DFT results

SbBiSeTe$_2$, 2D slab by r2SCAN+rVV10 => enthalpy of formation -0.21 eV atom⁻¹
hexagonal WSiC$_2$ (P6$_3$mc) by MACE-MPA-0 (machine-learned potential) => bulk modulus 191 GPa
WS2 (P63/mmc) by GW (G₀W₀@LDA) => calculated bandgap 1.36 eV [measured: band gap 1.35 eV (indirect)]
tetragonal TaWSi$_2$C$_4$ (I-4), m/n superlattice, m = 1, n = 1 by PET-OMAD-S (machine-learned potential) => volume per atom 11.8 Å³/atom